Computed values

r2SCAN meta-GGA predicts that the (001) surface of LaRh2Ge2 (I4/mmm) (ending in half a plane of La over Ge) has a WF of 2.11 eV.
r2SCAN meta-GGA gives the (001) surface of SrCu2Sn2 (C2/m) (ending in Sn over Cu) a WF of 4.51 eV.
r2SCAN meta-GGA gives the (10-10) surface of C40 TaSi2 (P6222) (ending in half a plane of Ta over 2 Si) a γ<sub>surf</sub> of 2.40 J m-2.
r2SCAN meta-GGA gives a (010) slab of monoclinic Cr<sub>2</sub>MnAg<sub>2</sub>Se<sub>6</sub> (C2/m, no. 12) (CrSe<sub>2</sub>-terminated, with Ag beneath) a Δz of surface Cr (positive away from the slab center) of -0.26 Å and a Δz of surface Se (positive away from the slab center) of 0.10 Å.
HSE06 hybrid DFT predicts that rhombohedral TmErGeI<sub>2</sub> (R3m, no. 160) (remark: 4f levels left out) has a calculated monolayer energy gap of 0.57 eV.
r2SCAN with HSE06 band edges predicts that K on Ba's site in Ba2ZnMoO6 (Fm-3m) has an unpaired electron count at charge +1 of 0.00, an unpaired electron count at charge 0 of 1 and an unpaired electron count at charge -1 of 0.00.
r2SCAN meta-GGA predicts that a (111) slab of cubic ZrBa<sub>6</sub>O<sub>8</sub> (Fm-3m, no. 225) (terminated by a half layer of Ba, with O beneath, from the bulk band edges) has an electron affinity χ of -0.92 eV.
r2SCAN meta-GGA gives a pair of B_Na and Na_B antisite defects in γ-Na<sub>2</sub>B<sub>4</sub>O<sub>7</sub> (charge: 0) (remark: ends as another defect, in which an exchanged atom lies far from the site that it was given) a swap energy ΔE<sub>swap</sub> for two nearby atoms of 3.15 eV.
r2SCAN on a learned potential's paths gives B vacancy diffusion in MAB phase AlMn<sub>2</sub>B<sub>2</sub> (Cmmm, no. 65) (path: the easiest that leads in all three directions) an activation energy for migration in all three dimensions of 3.96 eV.
r2SCAN meta-GGA predicts that the (001) surface of BaIrO3 (C2/c) (ending in half a plane of Ir over O) has a γ<sub>surf</sub> of 1.00 J m-2.
r2SCAN meta-GGA predicts that a (001) slab of β-WB (Cmcm, no. 63) (terminated by a half layer of WB, with WB beneath) has a directionally averaged tensile surface stress of 5.2 N/m.
r2SCAN+rVV10 predicts that the (111) surface of RbHgSbSe3 (P21/c) (ending in RbHgSe over Se) has a directionally averaged tensile surface stress of 0.1 N/m.